Simulation summary

1. intermetallic Ti2WRh, slab model of the (110) surface, film thickness ~9 Å: r²SCAN density of states within about 0.2 eV of the Fermi energy 1.012 states/eV per atom
2. intermetallic BaPtGa (P4/nmm): r²SCAN density of states within about 0.2 eV of the Fermi energy 0.595 states/eV per atom
3. ZrMoSi (Pnma), (010) surface, 5.2 Å film: vdW-DF-C09 density of states within about 0.2 eV of the Fermi energy 0.998 states/eV per atom
4. (001) Sc4AsSe4 surface (I4/m), 10.8 Å slab: GGA-PBEsol density of states within about 0.2 eV of the Fermi energy 0.263 states/eV per atom